Calculated properties

r²SCAN predicts that tetragonal (P42/nmc) ZrO2 with Ga on 12.5% of the cation sites and compensating vacancies on 3.12% of the O sites (clamped to the polar phase's (111) plane at -2% biaxial strain, in its own lowest orientation, one quasi-random Zr28Ga4O62 cell) (remark: the same calculation in r2SCAN+rVV10 missed its lab check; the tetragonal cell is distorted, and is tetragonal only on average) has a mean static permittivity (at fixed strain) of 27.4, a static permittivity normal to the film (at fixed strain, with its fourfold axis at about 55° to the film's normal) of 26.2, a lowest principal static permittivity (at fixed strain) of 23.4, a middle principal static permittivity (at fixed strain) of 27.3 and a highest principal static permittivity (at fixed strain) of 31.4.